{"compound": "Ti5MoZn4", "space_group": "P4/mmm, tetragonal", "method": "r²SCAN", "average Bader charge of Ti [e]": 1.11, "average Bader charge of Mo [e]": -1.26, "average Bader charge of Zn [e]": -1.07}
{"compound": "YPt5Si", "space_group": "P4/mmm, tetragonal", "method": "r²SCAN", "average Bader charge of Y [e]": 1.80, "average Bader charge of Pt [e]": -0.67, "average Bader charge of Si [e]": 1.54}
{"compound": "Na4BaCu3F12", "space_group": "Im-3, cubic", "method": "r2SCAN+U", "average Bader charge of Na [e]": 0.89, "average Bader charge of Ba [e]": 1.73, "average Bader charge of Cu [e]": 1.39, "average Bader charge of F [e]": -0.79}
{"compound": "La2ScIr4As3", "space_group": "P-4m2, tetragonal", "method": "r²SCAN", "average Bader charge of La [e]": 1.57, "average Bader charge of Sc [e]": 1.52, "average Bader charge of Ir [e]": -0.96, "average Bader charge of As [e]": -0.28}
{"compound": "Ni2Rh9Cu", "space_group": "P4/mmm, tetragonal", "method": "r²SCAN", "average Bader charge of Ni [e]": 0.29, "average Bader charge of Rh [e]": -0.09, "average Bader charge of Cu [e]": 0.25}
{"compound": "V2Mn3Ga3", "space_group": "Immm", "method": "r²SCAN", "average Bader charge of V [e]": 0.52, "average Bader charge of Mn [e]": 0.15, "average Bader charge of Ga [e]": -0.50}
{"compound": "ordered Pt3In0.5Ga0.5", "space_group": "P4/mmm, tetragonal", "method": "r²SCAN", "average Bader charge of Pt [e]": -0.36, "average Bader charge of In [e]": 1.14, "average Bader charge of Ga [e]": 1.00}
{"compound": "BaSr3Pu2N6", "space_group": "C2/m, monoclinic", "method": "r²SCAN", "average Bader charge of Ba [e]": 1.33, "average Bader charge of Sr [e]": 1.43, "average Bader charge of Pu [e]": 2.03, "average Bader charge of N [e]": -1.62}